| formula | symmetry | case | functional | remark | result |
|---|---|---|---|---|---|
| BaSiP2O8 | C2/m, monoclinic | point defect Sn_P, 1 of 8 replaced | vdW-DF2 | - | calculated largest spacing between adjacent energy levels near the Fermi level 3.875 eV; calculated gap between the highest occupied and lowest unoccupied levels 0.161 eV |
| Au2Al (001) | I41/amd, tetragonal | 22.8 Å thick film | LDA | - | work function 4.6 eV |
| Sc3CoRh2Pt6 | C2/m, monoclinic | - | HSE06 | doubtful | ΔHf -1.1 eV atom⁻¹ |
| Cu2ZnSnS4 | I-42m | O substituting for S, 1 in 16 | r²SCAN | - | calculated gap between the highest occupied and lowest unoccupied levels 0.138 eV |
| Zr2Fe3Ni | P63/mmc, hexagonal | point defect V_Zr^{0}, periodic cell with 36 atoms | PBEsol+DMFT | - | largest paramagnetic-state d-shell local moment at long times 0.988 Bohr magnetons; maximum short-time (τ = 0) d-shell moment 2.015 Bohr magnetons |
| Ca8Ga2Si | C2/m, monoclinic | - | MACE-MPA-0 (machine-learned potential) | - | lowest zone-centre optic mode frequency (negative when imaginary) 40.03 cm⁻¹ |
| NbCr2Pd9 | P4/mmm, tetragonal | - | r2SCAN+rVV10 | - | density of states N(E) averaged over approximately EF ± 0.4 eV 0.798 states/eV per atom; degree of spin polarisation around EF 46.04 %; largest atomic spin magnetic moment 3.477 Bohr magnetons |
| Li2In4Bi2SeS3 | C2 | - | r²SCAN | - | ΔHf -0.7 eV atom⁻¹ |